Calculated properties

We ran LDA on PbSi2C3 [I-4m2, no. 119] and found that its elastic stiffness c33 is 304.6 GPa and its elastic stiffness c44 is 172.9 GPa. We ran PBE on SnZnPF [P4/mmm, no. 123] and found that its elastic stiffness c33 is 181.0 GPa, its elastic stiffness c44 is 17.26 GPa, its Voigt-Reuss-Hill Poisson ratio ν_VRH is 0.323, its isotropic aggregate V_P is 3.806 km s⁻¹, its transverse wave speed c_T in a polycrystalline solid is 1.946 km s⁻¹ and its elastic-constant Debye temperature T_D is 240.9 K.